formula; symmetry; case; theory; remark; result
BaVO3Cl; Pnma; S substituting for O (2-fold site), 1 in 24; hybrid DFT (HSE06); -; "length of lattice vector a 10.57 Å; unit-cell parameter b 5.249 Å; cell length c 7.610 Å; mean nearest-neighbor distance dNN of the dopant site 2.037 Å; atomic volume change ΔΩ/Ω0 2.283 %"
Sc6CuAuAl4; I4/mmm; -; DFT (LDA); -; calculated band gap Eg 0.00 eV
CaZrTi2O7; C2; N substituting for O (site 3 of 4), 1 in 21; hybrid DFT (HSE06); -; substitution energy 5.49 eV
Y3IrO7; Cmcm; -; HISS; -; highest spin moment of any atom 1.149 μ_B
ordered Zr2Se0.5S0.5; C2/m; -; DFT (PBEsol); -; mean atomic volume 20.5 Å3/atom
(010) ordered Sn0.5Ge0.5Te surface; Cm; thickness t = 10.7 Å; optB86b-vdW; -; ionization potential 4.68 eV
Hf3B2Bi; P6_3/mmc; N_i×, supercell size: 36 atoms; DFT (LDA); -; D(E) averaged from about 0.4 eV below to about 0.4 eV above EF 0.398 states/eV per atom
Zr5TiN6; P-3m1; -; r²SCAN+rVV10; -; D(E) averaged from about 0.4 eV below to about 0.4 eV above EF 0.337 states/eV per atom
Sc6Pb2S; P-3m1; -; hybrid DFT (HSE06); -; calculated band gap Eg 0.00 eV
Heusler ZrRu2Sn; -; V_Sn×, 32-atom simulation cell, with respect to the elemental phases; hybrid DFT (HSE06); doubtful: it includes the strain energy of another functional's geometry; E_f 6.73 eV
TaNbNi; Fmmm; -; hybrid DFT (HSE06); -; D(E) averaged from about 0.2 eV below to about 0.2 eV above EF 0.791 states/eV per atom
(100) TiIr2Ga surface; I4/mmm; thickness t = 8.1 Å; hybrid DFT (HSE06); -; calculated band gap Eg 0.00 eV
VTe2H; R3m; sheet, 3 layers; HSE06+D3; -; "thickness between the outermost atoms 18.14 Å; average interlayer distance d 7.233 Å"
V; Pm-3n; neutral V vacancy (12-fold site), 32-atom cell, from the pure elements; optPBE-vdW; doubtful: it includes the strain energy of another functional's geometry; E_f 2.28 eV
H3CuZnO3Cl; P2_1/m; -; PBEsol+DMFT; -; "maximum dynamically screened moment of a d shell in the paramagnetic state 0.867 μ_B; highest instantaneous on-site magnetic moment of the d electrons 0.942 μ_B"
NbPdZn2; P4/mmm; -; hybrid DFT (HSE06); -; "D(E) averaged from about 0.2 eV below to about 0.2 eV above EF 0.309 states/eV per atom; Fermi velocity averaged over the Fermi surface 6.453 10⁵ m/s"
Mg9InSn2; P4/mmm; In_Sn×, supercell size: 24 atoms; AM05; doubtful; D(E) averaged from about 0.4 eV below to about 0.4 eV above EF 0.368 states/eV per atom
(110) TiNb2C2 surface; C2/c; thickness t = 4.4 Å; DFT (r2SCAN); -; D(E) averaged from about 0.2 eV below to about 0.2 eV above EF 0.409 states/eV per atom
SnS2; R-3m; Hf substituting for Sn (site 2 of 2), 1 in 12; r²SCAN+D3(BJ); -; substitution energy -3.30 eV
Hf2AsP; R3m; Sc substituting for Hf (site 2 of 2), 1 in 26; PET-OMat-S (machine-learned potential); -; substitution energy -0.36 eV
technetium trichloride; C2/m; Cl_Tc×, in the chlorine-rich limit, using a cell of 32 atoms; r²SCAN+rVV10; -; E_f -0.68 eV
(100) Nb6WPd surface; I4/mmm; thickness t = 6.9 Å; hybrid DFT (HSE06); -; D(E) averaged from about 0.2 eV below to about 0.2 eV above EF 0.981 states/eV per atom
(100) TiPdAu2 surface; Pmmn; thickness t = 4.7 Å; DFT (PBEsol); -; D(E) averaged from about 0.2 eV below to about 0.2 eV above EF 0.655 states/eV per atom
(100) NbCoP surface; Pnma; thickness t = 9.1 Å; hybrid DFT (HSE06); -; work function Φ 4.76 eV
Ba2SrAu2Zn2As4; C2/m; -; PET-MAD-S 1.6+D3(BJ) (machine-learned potential); -; ΔEf -0.93 eV/atom
KTcCl6; R-3m; -; DFT (LDA); -; D(E) averaged from about 0.4 eV below to about 0.4 eV above EF 0.886 states/eV per atom
TaWMo; Fmm2; -; DFT (r2SCAN); -; ΔEf -0.08 eV/atom
Y3Ni2Zn; P4/mmm; (101) surface, 9.7 Å film; hybrid DFT (HSE06); doubtful: it includes the strain energy of another functional's geometry; surface energy γ 1.44 J m⁻²
GeCu2O4; C2/c; Cr_Ge, 1/4 substitution; MGGAC; -; "M_tot per cell 2.003 μ_B; highest spin moment of any atom 1.801 μ_B"
Fe2SnBiO6; R3; neutral Fe vacancy (3-fold site), 40-atom cell; hybrid DFT (HSE06); not the ground state; "DOS spin polarization near EF -100 %; M_tot per cell 34 μ_B; highest spin moment of any atom 4.109 μ_B"
TiCoSi; P31m; W_Si (next to 6 Co and 3 Ti), 1/9 substitution; DFT (r2SCAN); -; "length of lattice vector a 5.986 Å; cell length c 3.755 Å; mean dopant–neighbour distance over the 9 closest atoms 2.499 Å; atomic volume change ΔΩ/Ω0 1.884 %"
diplatinum silicide; P31m; Sc_Pt (11-fold site), 1/18 substitution; SOGGA; -; D(E) averaged from about 0.4 eV below to about 0.4 eV above EF 0.217 states/eV per atom